| Compound | Theory | Remark | Calculated Tauc optical gap [eV] | Refractive index (633 nm) |
|---|---|---|---|---|
| non-crystalline silicon magnesium oxynitride (Mg/(Si+Mg) = 0.09, N/(N+O) = 0.41) | r2SCAN with HSE06's shift | a learned potential made the glass | 5.099 | 1.751 |